With PBE, we obtain for the (100) surface of hafnium vanadium carbide (Hf₂VC₃) [C2/m, no. 12] (6.8 Å film) an electronic density of states near the Fermi level (within about 0.2 eV) of 0.281 states/eV per atom.
Calculations on a 2D form of BiSbSeTe₂ [R3m, no. 160] (1 layer) with PBE+D3(BJ) yield a cleaving energy of 0.45 J/m^2.
Calculations on a neutral vacancy on the N sublattice (site 1 of 8) in SnGe₃Si₂N₈ [Pm, no. 6] (28-atom cell, from the pure elements) with PET-OMat-S (machine-learned potential) yield a formation energy E_f of 3.56 eV.
Calculations on a neutral Te-on-Sb antisite (site 1 of 3) in a sheet of InSb₃Te₆ (20-atom cell) with PBEsol yield a separation of the outermost nuclei along the surface normal of 7.276 Å, a mean outward relaxation of the nearest neighbours around the defect of 0.022 Å and a largest displacement magnitude among host-lattice atoms of 0.092 Å.